Calculated properties

Compound, Space group, Method, Incompressibility [GPa]
PbCdSeTe, R3m, PBE, 47
ordered Ta0.25Nb0.75C, Pm-3m, PBEsol, 328